crystal & space group & case & functional & remark & ¹¹⁹Sn isotropic hyperfine parameter [MHz] & ¹¹⁹Sn dipolar hyperfine coupling T (A∥ = a$_{iso}$ + 2T) [MHz] \\
\hline
rutile SnO$_{2}$ & No. 136 & (Ga$_{\mathrm{Sn}}$ + F$_{\mathrm{O}}$) complex, charge +1, spin 1/2, about Cs symmetry, nucleus: Sn with 6 O at 2.01 to 2.20 Å, 2.2 Å from the atom with the most spin & r2SCAN on HSE06 geometries & the isotropic part lacks core polarization & 111 & 4.66 \\
monoclinic HfO$_{2}$ & No. 14 & (Sn$_{\mathrm{Hf}}$ + Sn$_{\mathrm{Hf}}$) complex, charge -1, spin 1/2, about C1 symmetry, nucleus: Sn with 6 O at 2.06 to 2.43 Å, part of the defect and with the most spin & DFT-HSE06 & this charge is never the stable one; the isotropic part lacks core polarization & -24936 & -78.3 \\